| Formula | Symmetry | System | Method | Remark | Result |
|---|---|---|---|---|---|
| monoclinic Cu$_7$Zn | P2/m | +1.6% biaxial strain parallel to (001), zero out-of-plane strain | SevenNet-0 (machine-learned potential) | - | energy difference ΔE with respect to the unstrained lattice 5.436 meV atom⁻¹; avg. in-plane stress (+ = tension) 4.215 GPa |
| WZ InP | - | uniaxial strain ∥ [1$\bar{1}$00]: +1.6% | SevenNet-l3i5 (machine-learned potential) | - | energy difference ΔE with respect to the unstrained lattice 1.913 meV atom⁻¹; uniaxial stress σ (positive in tension) 1.424 GPa |
| SnSi4Ge5 | I-4m2 | -1.2% biaxial strain in the (001) plane | PET-OMat-S (machine-learned potential) | - | energy difference ΔE with respect to the unstrained lattice 2.530 meV atom⁻¹; avg. in-plane stress (+ = tension) -1.480 GPa |
| PdNiIn3 | P3m1 | +1.5% uniaxial strain along [0001], other dimensions held | PBEsol | doubtful | energy difference ΔE with respect to the unstrained lattice 2.512 meV atom⁻¹ |
| hexagonal MnB$_2$ | P6/mmm | biaxial ε$_∥$ = -1.2%, (11$\bar{2}$0) plane | MACE-MPA-0 (machine-learned potential) | not the ground state | energy difference ΔE with respect to the unstrained lattice 3.148 meV atom⁻¹; avg. in-plane stress (+ = tension) -6.043 GPa |
| rhombohedral KNbO3 | R3m | +1.6% biaxial strain in the (0001) plane, other dimensions held | PET-OMAD-S (machine-learned potential) | - | energy difference ΔE with respect to the unstrained lattice 6.055 meV atom⁻¹; avg. in-plane stress (+ = tension) 4.420 GPa |
| monoclinic Hf$_2$Si$_2$SO$_7$ | Cm | strained +1.8% in shear between [100] and [010] | r²SCAN | - | energy difference ΔE with respect to the unstrained lattice 0.680 meV atom⁻¹; shear component of the stress tensor 0.992 GPa |
| bcc W | - | biaxial ε$_∥$ = -1.5%, (110) plane | GFN1-xTB (tight binding) | - | energy difference ΔE with respect to the unstrained lattice 14.18 meV atom⁻¹; avg. in-plane stress (+ = tension) -9.325 GPa |
| HfNi5 | F-43m | +3% uniaxial strain along [110], other dimensions held | SevenNet-0 (machine-learned potential) | - | energy difference ΔE with respect to the unstrained lattice 9.610 meV atom⁻¹; uniaxial stress σ (positive in tension) 8.024 GPa |
| γ-MoNi$_3$ | - | strained +2.25% in shear between [010] and [001] | MACE-MPA-0 (machine-learned potential) | - | energy difference ΔE with respect to the unstrained lattice 2.019 meV atom⁻¹; shear component of the stress tensor 2.398 GPa |
| CaSrTi2O6 | Pmm2 | +1.5% uniaxial strain along [100] | MACE-MPA-0 (machine-learned potential) | - | energy difference ΔE with respect to the unstrained lattice 1.724 meV atom⁻¹; uniaxial stress σ (positive in tension) 3.039 GPa |
| monoclinic Pt$_3$NiGeSi$_3$ | Pm | uniaxial strain ∥ [100]: +1% | MACE-MPA-0 (machine-learned potential) | - | energy difference ΔE with respect to the unstrained lattice 0.712 meV atom⁻¹; uniaxial stress σ (positive in tension) 1.495 GPa |
| monoclinic BeCd$_4$Se$_2$Te$_3$ | Cm | uniaxial strain ∥ [001]: -1% | r²SCAN | - | energy difference ΔE with respect to the unstrained lattice 0.335 meV atom⁻¹; uniaxial stress σ (positive in tension) -0.312 GPa |
| orthorhombic Co$_3$NiSi$_8$ | Cmmm | biaxial ε$_∥$ = +1.6%, (001) plane | PET-MAD-S 1.6 (machine-learned potential) | - | energy difference ΔE with respect to the unstrained lattice 5.590 meV atom⁻¹; avg. in-plane stress (+ = tension) 4.285 GPa |
| ZrNCl | - | sheet, biaxially strained in plane by +2.4% | CHGNet 0.3.0 (machine-learned potential) | - | energy difference ΔE with respect to the unstrained lattice 6.833 meV atom⁻¹; average in-plane stress (tensile positive) 1.826 N/m |
| hexagonal NaSnN | P6$_3$mc | uniaxial strain ∥ [0001]: -3% | revPBE | - | energy difference ΔE with respect to the unstrained lattice 4.635 meV atom⁻¹; uniaxial stress σ (positive in tension) -2.529 GPa |